Simulation summary

A 2D sheet of BiSeBr (P6₃mc) (2 monolayers) was studied in HSE06+D3, where its ⟨dNN⟩ equals 2.906 Å, its vertical height h between the lowest and highest atoms equals 9.981 Å and its mean layer spacing equals 6.562 Å.

A (101)-oriented surface of NbSn₂ (I4/mcm) (8.6 Å thick film) was studied in DFT (r2SCAN), where its ⟨dNN⟩ equals 2.784 Å, its film thickness (nucleus to nucleus) equals 7.160 Å and its shortest interatomic distance equals 2.684 Å.

A (112̄0)-oriented surface of Ti₄SbN₂S (P6̄m2) (7.9 Å thick film) was studied in DFT (r2SCAN), where its ⟨dNN⟩ equals 2.180 Å, its film thickness (nucleus to nucleus) equals 7.416 Å and its shortest interatomic distance equals 1.963 Å.

Within DFT-PBEsol, a (101) film of Ti3Ir2Pt (about 11 Å thick ({301} on the underlying tetragonal axes), with Co for the outermost Ir) is found to have a ⟨dNN⟩ of 2.551 Å, a vertical height h between the lowest and highest atoms of 9.614 Å and a dNN between a substituted site and the rest of the film of 2.366 Å.

A (010)-oriented surface of TiCu₂ (Cmcm) (11.3 Å thick film) was studied in DFT-PBEsol, where its ⟨dNN⟩ equals 2.524 Å, its film thickness (nucleus to nucleus) equals 9.279 Å and its shortest interatomic distance equals 2.476 Å.

A (010)-oriented surface of Y₅HfN₆ (C2/m) (5.1 Å thick film) was studied in DFT (r2SCAN), where its ⟨dNN⟩ equals 2.295 Å, its film thickness (nucleus to nucleus) equals 3.305 Å and its shortest interatomic distance equals 2.200 Å.

The (100) surface of PuPt2Si2 (P4/nmm) (4.2 Å film) was studied in DFT-PBEsol (remark: not the ground state), where its ⟨dNN⟩ equals 2.503 Å, its film thickness (nucleus to nucleus) equals 2.454 Å and its shortest interatomic distance equals 2.370 Å.

A (0001)-oriented surface of NpPd₃ (P6₃/mmc) (16.5 Å thick film) was studied in DFT-PBEsol, where its ⟨dNN⟩ equals 2.821 Å, its film thickness (nucleus to nucleus) equals 14.40 Å and its shortest interatomic distance equals 2.779 Å.

The (110) surface of Cu2SnSSe2 (Cmc21) (5.9 Å film) was studied in DFT (r2SCAN), where its ⟨dNN⟩ equals 2.315 Å, its film thickness (nucleus to nucleus) equals 4.485 Å and its shortest interatomic distance equals 2.209 Å.

Within hybrid DFT (HSE06), a (110)-oriented surface of stetindite (CeSiO₄) (9.9 Å thick film) is found to have a ⟨dNN⟩ of 1.735 Å, a film thickness (nucleus to nucleus) of 9.213 Å and a shortest interatomic distance of 1.628 Å.

Within DFT (r2SCAN), a (100)-oriented surface of SrAuIn (Pnma) (15.3 Å thick film) is found to have a ⟨dNN⟩ of 2.952 Å, a film thickness (nucleus to nucleus) of 14.50 Å and a shortest interatomic distance of 2.709 Å.

A (010)-oriented surface of Mg₈Au₃Sn₂ (Cmmm) (6.8 Å thick film) was studied in DFT (r2SCAN), where its ⟨dNN⟩ equals 2.786 Å, its film thickness (nucleus to nucleus) equals 6.788 Å and its shortest interatomic distance equals 2.754 Å.

A (101̄1)-oriented surface of Mn₃Ge₂ (R3̄m) (4.2 Å thick film) was studied in DFT-PBEsol (remark: doubtful), where its ⟨dNN⟩ equals 2.363 Å, its film thickness (nucleus to nucleus) equals 3.520 Å and its shortest interatomic distance equals 2.320 Å.

Within DFT (r2SCAN), a (112̄0)-oriented surface of SrPtZn (P6₃/mmc) (6.5 Å thick film) is found to have a ⟨dNN⟩ of 2.710 Å, a film thickness (nucleus to nucleus) of 4.253 Å and a shortest interatomic distance of 2.415 Å.

Within DFT (r2SCAN), a (100)-oriented surface of Co₃PtPd₂ (C2/m) (10.9 Å thick film) is found to have a ⟨dNN⟩ of 2.499 Å, a film thickness (nucleus to nucleus) of 9.273 Å and a shortest interatomic distance of 2.440 Å.

The (11-20) surface of CsRbPtC2 (P3m1) (5.5 Å film) was studied in hybrid DFT (HSE06), where its ⟨dNN⟩ equals 2.107 Å, its film thickness (nucleus to nucleus) equals 3.795 Å and its shortest interatomic distance equals 1.260 Å.

Within hybrid DFT (HSE06), the (11-20) surface of RbLi2AcBi2 (P-3m1) (7.3 Å film) is found to have a ⟨dNN⟩ of 3.045 Å, a film thickness (nucleus to nucleus) of 6.216 Å and a shortest interatomic distance of 2.705 Å.

A (110)-oriented surface of rock-salt ZrN (Fm3̄m) (9.7 Å thick film) was studied in DFT (r2SCAN), where its ⟨dNN⟩ equals 2.211 Å, its film thickness (nucleus to nucleus) equals 7.914 Å and its shortest interatomic distance equals 2.164 Å.

Within hybrid DFT (HSE06), a (111)-oriented surface of Rb₂ReI₆ (Fm3̄m) (13.0 Å thick film) (remark: not the ground state) is found to have a ⟨dNN⟩ of 2.993 Å, a film thickness (nucleus to nucleus) of 9.858 Å and a shortest interatomic distance of 2.720 Å.

Within DFT (r2SCAN), a (101̄1)-oriented surface of Pd₂Ni₃ (R3̄m) (9.0 Å thick film) is found to have a ⟨dNN⟩ of 2.454 Å, a film thickness (nucleus to nucleus) of 7.935 Å and a shortest interatomic distance of 2.375 Å.

Within DFT-PBEsol, a (010)-oriented surface of Ti₂HgBr₄ (C2/m) (5.2 Å thick film) is found to have a ⟨dNN⟩ of 2.708 Å, a film thickness (nucleus to nucleus) of 6.028 Å and a shortest interatomic distance of 2.463 Å.

The (10-11) surface of HoOF (R-3m) (6.4 Å film) was studied in DFT-PBEsol, where its ⟨dNN⟩ equals 2.183 Å, its film thickness (nucleus to nucleus) equals 5.577 Å and its shortest interatomic distance equals 2.134 Å.

Within DFT-PBEsol, a (001) thin film of BaIr₄In₆ (thickness ≈ 10 Å, indices referred to the ordered cell, Ga substituted for the outermost In) is found to have a ⟨dNN⟩ of 2.598 Å, a vertical height h between the lowest and highest atoms of 8.316 Å and a dNN between a substituted site and the rest of the film of 2.491 Å.

Within DFT (r2SCAN), the (001) surface of FeAlGe (P4/nmm) (21.9 Å film) is found to have a ⟨dNN⟩ of 2.429 Å, a film thickness (nucleus to nucleus) of 19.28 Å and a shortest interatomic distance of 2.385 Å.

Within DFT (r2SCAN), a (110)-oriented surface of Au₃Sn₂Bi₂ (C2/m) (12.1 Å thick film) is found to have a ⟨dNN⟩ of 2.771 Å, a film thickness (nucleus to nucleus) of 10.72 Å and a shortest interatomic distance of 2.730 Å.

A (100)-oriented surface of Pd₂PtSn₂ (Cmc2₁) (8.6 Å thick film) was studied in DFT (r2SCAN), where its ⟨dNN⟩ equals 2.672 Å, its film thickness (nucleus to nucleus) equals 6.700 Å and its shortest interatomic distance equals 2.616 Å.

A (100) thin film of La₅Ir₂Zn₅ (thickness ≈ 12 Å, indices referred to the ordered cell, Nd substituted for the outermost La) was studied in DFT-PBEsol, where its ⟨dNN⟩ equals 2.683 Å and its vertical height h between the lowest and highest atoms equals 10.54 Å.

A (110)-oriented surface of La₆CN₂ (P1̄) (9.3 Å thick film) was studied in DFT-PBEsol, where its ⟨dNN⟩ equals 2.420 Å, its film thickness (nucleus to nucleus) equals 6.777 Å and its shortest interatomic distance equals 2.324 Å.

Within DFT (r2SCAN), a (100)-oriented surface of BaInP (Pnma) (3.8 Å thick film) is found to have a ⟨dNN⟩ of 2.633 Å, a film thickness (nucleus to nucleus) of 2.260 Å and a shortest interatomic distance of 2.429 Å.

Within hybrid DFT (HSE06), a sheet of InGaCl6 is found to have a ⟨dNN⟩ of 2.398 Å, a vertical height h between the lowest and highest atoms of 2.781 Å, an a-axis lattice constant of 6.305 Å, a mean nearest-neighbour (NN) distance of indium for a coordination number of 6 of 2.527 Å and a mean nearest-neighbour (NN) distance of gallium for a coordination number of 6 of 2.380 Å.

A (112̄0)-oriented surface of ZrMo₂SiC₄ (P3m1) (6.8 Å thick film) was studied in DFT (r2SCAN), where its ⟨dNN⟩ equals 1.932 Å, its film thickness (nucleus to nucleus) equals 5.504 Å and its shortest interatomic distance equals 1.785 Å.

Within DFT (r2SCAN), a (100)-oriented surface of AuSnSb₂ (Cmmm) (11.8 Å thick film) is found to have a ⟨dNN⟩ of 2.795 Å, a film thickness (nucleus to nucleus) of 9.106 Å and a shortest interatomic distance of 2.775 Å.